Calculated properties

We ran PBE0-D3(BJ) on r2SCAN+rVV10 geometries on the reaction Te-O + HF → Te-F + H-O of one molecule with one Te-O bond in amorphous TeO2 (at one 2.22 Å bond picked for a low transition state, with the attacked Te bonded to 4 O, and the leaving O to 2 Te at an angle of 132° to the bond) (remark: a learned potential made the glass) and found that its calculated Γ-point band gap of the cell before the molecule is introduced is 4.59 eV.
We ran r2SCAN+rVV10//rev-vdW-DF2 on AlClF2* → AlF2* + Cl* on the Al-terminated D0₂₃ ZrAl3(110) surface (remark: this method puts whole depositions too far uphill) and found that its Δ_rE for separately adsorbed species is 0.25 eV.
When sp²-bonded amorphous BN with a single Ir interstitial (charge 0, mean over cells) is calculated with HSE06 on r2SCAN geometries (remark: not checked against measurements; the glass is a bond-switching model; the guest binds to a flaw of the glass in some cells; the glass settles at the lowest site, which raises the barrier; a lower path may be missing), the ΔE‡ for 10 Å migration from the lowest-energy site is 2.91 eV.
We ran PBE0-D3(BJ)//ωB97X-D3(BJ) on the gas-phase dissociative ionization e⁻ + CrO2(OH)(OiPr) → CrO2(OH)⁺ + OiPr + 2 e⁻ (remark: not checked against measurements) and found that its thermodynamic threshold energy at 0 K is 13.34 eV.
We ran r2SCAN+rVV10 on wurtzite ZnO with Na on 25% of the cation sites and In on 25% of the cation sites (stress-free, one quasi-random Zn24Na12In12O48 cell) (remark: not checked against measurements; functionals disagree widely) and found that its k_t² is 35.3 %.
We ran B3LYP-D4/C-PCM on the first transition state in the aqueous cleavage of the Ge-O bond of Ge(OH)3-OSiH3 (a cluster model of SiGe's oxide) by OH⁻ (no further explicit waters, etchant at 1 mol/L, associative path; at this point: Ge-O forms and H transfer) and found that its Ge(central)–O(leaving) bond length is 1.774 Å, its abs(ν_imag) is 126 cm-1, its d(Ge–O) of the forming bond is 2.715 Å and its entering group–reaction centre–leaving group angle is 166 degrees.
We ran HSE06 hybrid DFT on In at the Hf position complexed with Sc at the Hf position (InHf–ScHf) in monoclinic hafnium oxide (charge -1, spin 1/2, about C1 symmetry, nucleus: Hf with 7 O at 2.05 to 2.25 Å, 2.1 Å from the atom with the most spin) (remark: a lower, rearranged state exists; the isotropic part lacks core polarization) and found that its isotropic hyperfine coupling constant of ¹⁷⁷Hf is -18.3 MHz and its axial part (A∥ − A_iso)/2 of the ¹⁷⁷Hf hyperfine tensor is -0.74 MHz.
We ran HSE06 hybrid DFT on La on Hf's site next to interstitial H in HfSiO4 (space group I41/amd) (in its lowest form at each charge) (remark: the supercell may bias an open shell's anisotropy; not checked against measurements) and found that its min eig(P_ij), elastic dipole tensor, q = +1, E_F − E_VBM = 0 (positive for expansion) is 22.6 eV, its intermediate principal value of the force dipole tensor (elastic dipole, positive for dilation of the crystal) in the +1 charge state, E_F at the valence band top is 28.8 eV and its maximum eigenvalue of the elastic dipole tensor P_ij for q = +1 and E_F = E_VBM (positive = expansive) is 33.1 eV.
When Al(acac)(CH3)2(a) → Al(CH3)2(a) + acac(a) on Al-terminated Ni2Al3(10-11) (acac: acetylacetonate) is calculated with harmonic transition-state theory on RPBE//rev-vdW-DF2 (remark: DFT didn't follow the whole path), the log₁₀ of the forward rate constant k_f (s⁻¹) at 200 °C is 5.1, the log₁₀ of the forward rate constant k_f (s⁻¹) at 300 °C is 6.8, the log₁₀ of the forward rate constant k_f (s⁻¹) at 400 °C is 7.9, the log10(k_rev/s⁻¹) at 300 °C, per site at unit coverages is 9.4 and the log10 of the reaction probability per gas-surface collision at 300 °C is -6.3.
When diffusion of the Si self-interstitial along the coincidence interface of B20 CoSi(001) with Ta-terminated WC-type TaN(0001) (matched at 8:21 surface cells, rotated by 0°, TaN strained by -0.5% and -1.5%) is calculated with DFT (PBEsol) (remark: the same calculation in r2SCAN missed its lab check; an idealized interface; a path might leave an antisite behind; not relaxed in its magnetic state; the defect's lowest form includes an antisite, and might come apart; the interface was relaxed in a higher electronic state), the excess migration barrier over bulk for the easiest direction is 1.23 eV.
We ran r2SCAN meta-GGA on a Ga vacancy near the interface of SiO2 on GaN(1-100) (0.6 Å into the GaN from interface 2, at a site bonded to 3 N + 1 O, Fermi level at the VBM of GaN, against α-Ga) (remark: one site in one model; includes a wider rearrangement of the stack; the carrier is trapped on other atoms nearby; not converged with the cell's size; not checked against measurements) and found that its formation energy (q = +2) is 3.69 eV and its formation energy (q = +1) is 3.77 eV.
We ran DD-PBE0 on interstitial hydrogen in amorphous indium yttrium oxide (In:Y = 5:1) (remark: a learned potential made the glass; not checked against measurements; in r2SCAN it would probably ionise first at some sites) and found that its std. dev. of the lowest single-hop energy barrier over sites, H migration among metal sites, charge state -1 is 0.34 eV.
When an ordered monolayer of the carboxylic acid C12H25NO2 (R-COOH → RCOO* + ½ H2, R = 11-aminoundecyl) on unmodified cobalt (0001) (3.81 molecules per nm², 1 per cell) is calculated with rev-vdW-DF2 (remark: not checked against measurements; uncertain by about 0.2 μB), the FM slab spin moment difference, coated minus uncoated is -0.1 μB per molecule.
When Hf at the Zr position complexed with Mg at the Zr position (HfZr–MgZr) in monoclinic zirconia (charge -2) is calculated with r2SCAN meta-GGA, the average partial charge from Bader analysis of 2 oxygen atoms 3.3 Å away from the defect center is -1.31 e, the O Bader charge (one atom, 3.5 Å from the defect center) is -1.32 e, the O Bader charge (one atom, 3.6 Å from the defect center) is -1.31 e, the Zr Bader charge (one atom, 3.9 Å from the defect center) is 2.65 e, the Zr Bader charge (one atom, 4.0 Å from the defect center) is 2.65 e and the Zr Bader charge (one atom, 5.0 Å from the defect center) is 2.63 e.
We ran r2SCAN-D4/SMD//B3LYP-D4 on B–N bond cleavage in B(NH2)2–NHB(NH2)2 (cluster model of BN) by aqueous HF2⁻ (3 further explicit waters, etchant at 1 mol/L, associative path) (remark: this method missed its lab check) and found that its Gibbs free energy barrier at 25 °C (largest rise from the reactants or any preceding minimum) is 52.7 kJ/mol and its log10 of the Eyring rate constant per bond (s⁻¹) at 25 °C and 1 M etchant is 3.6.
We ran harmonic transition-state theory on RPBE//rev-vdW-DF2 on AlCl3* → AlCl2* + Cl* on Al/Ni-terminated NiAl(110) with 3.2 preadsorbed PF3 per nm² (0.94 nm² cell) (remark: may be too fast, as any rise to the separated fragments isn't counted; the reactant is unbound in this method, so this means little) and found that its log₁₀ of the forward rate constant k_f (s⁻¹) at 200 °C is 10.7, its log₁₀ of the forward rate constant k_f (s⁻¹) at 300 °C is 11.1 and its log₁₀ of the forward rate constant k_f (s⁻¹) at 400 °C is 11.4.